SnSi₄C₅ (R3m), [11̄00], [0001] shear strain component = +0.75%
functional: DFT (PBE)
effective mass of electrons: 0.39 m_0

InAlAsP (Pmm2), -3% biaxial strain in the (001) plane
functional: DFT (PBEsol)
effective mass of electrons: 0.30 m_0

AgAuO (Cmme), +2.4% uniaxial strain along [100]
functional: DFT (PBE)
effective mass of electrons: 0.45 m_0

chalcopyrite CuGaTe2 (I-42d)
functional: PBEsol+D3
effective mass of electrons: 0.05 m_0

TiSi₃O₈ (P3m1), biaxial ε∥ = +3%, (101̄0) plane
functional: GLLB-SC
remark: doubtful
effective mass of electrons: 7.13 m_0

KBSi₂O₆ (P2₁2₁2₁), under uniaxial strain of -1.5% in the [001] direction
functional: r2SCAN meta-GGA
effective mass of electrons: 0.52 m_0

Na₂PtO₆ (R3̄), P = 1.5 GPa
functional: DFT (PBE)
remark: doubtful
effective mass of electrons: 1.06 m_0

LaTeCl (P4/nmm), under uniaxial strain of -3.6% in the [110] direction
functional: SCAN
effective mass of electrons: 0.42 m_0